At the r2SCAN level, a neutral Pd_Cu center in orthorhombic Pd₅Au₂Cu (#55) (32 atoms/cell) shows a mean outward shift of the defect site's first shell of neighbours of 0.026 Å and a largest shift of a host atom of 0.048 Å.
According to HSE12, a substitutional K impurity at the Rb site in Rb₂PdCl₄F₂ (C2/m, monoclinic) (1 in 8) has a theoretical widest gap near the Fermi level of 3.057 eV and a theoretical gap between filled and empty levels of 3.057 eV.
According to PBEsol, the tetragonal BaBiS₂F(100) surface (#129) (10.3 Å thick) has an ionization energy of 4.53 eV.
According to PBEsol, triclinic Sn₂HgBi₂ (#2) has a lattice constant a of 4.621 Å, a lattice constant b of 5.317 Å, a lattice constant c of 6.586 Å, a density of 10.06 g/cm³, a mean distance to the nearest neighbour of 3.067 Å and a shortest distance between two atoms of 3.066 Å.
According to r2SCAN, hexagonal NbCo₂ (#194) has a density of states within about 0.4 eV of the Fermi level of 1.137 states/eV per atom, a spin polarisation near the Fermi level of -20.24 % and a largest spin moment on one atom of 1.810 μB.
According to optB88-vdW, a 2D sheet of rhombohedral InAlTe₃ (#160) (2 monolayers) has a cleavage energy of 0.39 J/m2.
At the r2SCAN level, the rhombohedral MgLa₂VO₆(112̄0) surface (#148) (11.1 Å thick) (remark: doubtful: the result may have an error that comes from the set-up or the analysis) shows a largest spin moment on one atom of 0.814 μB.
At the HSE06 level, the orthorhombic GeS₂(010) surface (#43) (15.0 Å thick) shows a mean distance to the nearest neighbour of 2.227 Å, a distance between the film's outermost nuclei of 13.71 Å and a shortest distance between two atoms of 2.203 Å.
According to HSE06, LuAlHF5 (I4mm) (remark: doubtful: the cell and its end members may not have kept one structure) has an energy of mixing from LuAlF6 and LuAlH6 in the Fm-3m structure of 3.754 meV/atom.
At the OFR2 level, a Zr_Ti center (site 1 of 3) in monoclinic HfTi₅N₅ (#12) (with 6.67% zirconium) shows a density of states within about 0.4 eV of the Fermi level of 0.468 states/eV per atom.
According to PBEsol, Zr2NbCN2 (P-3m1) has a bulk modulus of 278 GPa.
According to DD-RSH-CAM, Tl2ReCl6 (Fm-3m) (remark: not the ground state) has a theoretical widest gap near the Fermi level of 4.026 eV, a theoretical gap between filled and empty levels of 4.026 eV and a largest spin moment on one atom of 2.720 μB.